Simulation summary

G0W0@r2SCAN predicts that Ba2InTaO6 [Fm-3m] has a computed E_g^G₀W₀ of 6.38 eV.